## KNa(O2)2 (space group P2/c)
r2SCAN meta-GGA results
energy separation to the next valence band of the same spin: 0.00 eV

## Rb2Cu(O2)Cl4 (space group I4/mmm)
r2SCAN+rVV10 results
energy separation to the next valence band of the same spin: 0.75 eV

## RbTeF6 (space group R-3m)
r2SCAN meta-GGA results
energy separation to the next valence band of the same spin: 0.00 eV

## Ba5NbN4F2 (space group Amm2)
r2SCAN meta-GGA results
energy separation to the next valence band of the same spin: 1.50 eV

## MnAuBr4 (space group P-1)
r2SCAN+U+rVV10 results
energy separation to the next valence band of the same spin: 0.00 eV

## Ba2CoN2 (space group I4/mmm)
r2SCAN meta-GGA results
energy separation to the next valence band of the same spin: 0.00 eV

## KLiCuF6 (space group C2/m)
r2SCAN meta-GGA results
energy separation to the next valence band of the same spin: 0.00 eV

## La7ReCl12 (space group R-3)
r2SCAN+rVV10 results
energy separation to the next valence band of the same spin: 0.05 eV

## Rb2CePuSe4 (space group P2/m)
r2SCAN+rVV10 results
energy separation to the next valence band of the same spin: 0.45 eV
energy separation between the spin-up and spin-down valence-band maxima: 1.62 eV

## Ag3(CO3)2 (space group P-1)
r2SCAN+rVV10 results
energy separation to the next valence band of the same spin: 0.43 eV

## MgCo3FeO8 (space group C2/m)
r2SCAN+U results
energy separation to the next valence band of the same spin: 0.06 eV

## YVO3 (space group P21/c)
r2SCAN+U results
energy separation to the next valence band of the same spin: 0.03 eV

## Na2BiF6 (space group P42/mnm)
r2SCAN meta-GGA results
energy separation to the next valence band of the same spin: 0.00 eV

## Sr5TaN4F2 (space group Amm2)
r2SCAN meta-GGA results
energy separation to the next valence band of the same spin: 1.68 eV